MgO (Fm-3m), La on Mg's site
functional: DFT (r2SCAN)
Bader charge on La for defect charge state q = +1: 1.93 e

bare (0001) surface of hexagonal La2O3, top La atom (originally bonded to 6 O) carrying 1 OCH3 (the surface has 1 H on its O atoms), 1.20 nm² surface cell
functional: r2SCAN+rVV10
Bader charge of the La atom: 2.12 e
total Bader charge of the ligands: -0.76 e
outward displacement of the La atom: 0.07 Å
shortest surface bond of the La atom: 2.30 Å
number of bonds still linking the La atom to the surface: 6

(0001) LaF3, top La atom (originally bonded to 9 F) carrying 3 H (the surface has 3 F fewer), 1.33 nm² surface cell
functional: r2SCAN+rVV10
Bader charge of the La atom: 2.21 e
total Bader charge of the ligands: -1.84 e
outward displacement of the La atom: -0.07 Å
shortest surface bond of the La atom: 2.40 Å
number of bonds still linking the La atom to the surface: 6

wurtzite GaN (P63mc), Ga-site La
functional: DFT (r2SCAN)
Bader charge on La for defect charge state q = +1: 1.86 e
Bader charge on La for defect charge state q = 0: 1.83 e

(10-10) LaCl3, top La atom (originally bonded to 8 Cl) carrying 3 H (the surface has 3 Cl fewer), 1.96 nm² surface cell
functional: r2SCAN+rVV10
Bader charge of the La atom: 2.08 e
total Bader charge of the ligands: -1.89 e
outward displacement of the La atom: -0.35 Å
shortest surface bond of the La atom: 2.84 Å
number of bonds still linking the La atom to the surface: 5